Simulation summary

PET-MAD-S 1.6 (machine-learned potential) run on W (wolfram), (110) surface plane, 6.8 Å film finished: surface energy = 3.53 J/m² [experiment: W (Im-3m): mean surface energy 2.9 J/m² (crystal-vapor)]
DFT (r2SCAN) run on pyrite-type nickel disulphide(110) surface, 7.8 Å film (remark: doubtful: it includes the strain energy of another functional's geometry) finished: surface energy = 0.61 J/m²
DFT-PBE run on SnO2 (stannic oxide) (space group P3221), (0001) surface plane, 8.3 Å film (remark: doubtful: it includes the strain energy of another functional's geometry) finished: surface energy = 0.58 J/m²
PET-OMAD-S (machine-learned potential) run on CdZn4Te5(11-20) surface (space group R3m), 6.5 Å film finished: surface energy = 0.31 J/m²